Calculated properties

We ran vdW-DF-cx on a substitutional As impurity at the O site (4-fold site) in MgVO3 [Cmcm] (1 in every 18 substituted) and found that its total magnetic moment per cell is 5 μB and its highest spin magnetic moment among all atomic sites is 0.972 μB. When a slab cut parallel to the (10-11) plane of PtAg (~9 Å slab cut parallel to the {20-21} planes of the hexagonal parent structure) is calculated with PBEsol, the work function Φ is 4.78 eV. We ran TASK on ullmannite-type IrSbSe and found that its strong-absorption onset (α = 10 μm⁻¹) is 2.260 eV, its reflectivity at 589 nm is 42.08 %, its real part of the complex refractive index at 589 nm is 4.674, its extinction coefficient κ (λ = 589 nm) is 0.295, its real part of the complex refractive index at 193 nm is 1.875 and its extinction coefficient κ (λ = 193 nm) is 2.408. When Zn2HgBiI3 [Pm] is calculated with r2SCAN, the mean nearest-neighbour (NN) distance of mercury for a coordination number of 2 is 2.832 Å and the mean nearest-neighbour (NN) distance of zinc for a coordination number of 2 is 2.638 Å. When In substituting for Mg (site 3 of 3) in Mg3ZnO4 [C2/m] (1 in 12) is calculated with HSE06, the calculated maximum gap around the Fermi energy is 3.419 eV and the calculated energy gap between occupied and unoccupied states is 0.000 eV. We ran HISS on the (10-10) surface plane of Ti6CuTe2 [P-62m] (d_slab = 12.2 Å) and found that its calculated Eg is 0.00 eV. We ran BEEF-vdW on the (001) surface plane of CoCu2Al4 [C2/m] (d_slab = 8.0 Å) and found that its work function Φ is 4.18 eV. When a substitutional Zn impurity at the W site in 2H-WTe2 [P63/mmc] (1 in every 8 substituted) is calculated with r2SCAN+rVV10 (remark: doubtful), the ΔE_sub is 2.35 eV.